DFT results

We ran r2SCAN+rVV10 with HSE06 band edges on Hg3CdS4 in I-42m and found that its p type limit above valence band is -0.08 eV and its n type limit below conduction band is -0.78 eV.
When Si on Ga's site in Ga3AlP4 in P-43m (in the growth that favours it most) is calculated with r2SCAN with HSE06 band edges, the formation energy with Fermi level in mid gap is 0.16 eV.
When Al on Ga's site next to C on Ga's site in wurtzite GaN in P63mc is calculated with DFT-r2SCAN, the lowest energy found relative to the nearest pair (charge +1, 4.5 Å apart) is -0.09 eV.
When a V_{Si} center in BaY2Si2O7F2 in P-1 (2i position, fractional coordinates 0.27, 0.93, 0.22) is calculated with r2SCAN with HSE06 band edges (remark: further charges may be stable), the transition level above valence band (-2/-4) is 3.53 eV and the transition level below conduction band (-2/-4) is 3.40 eV.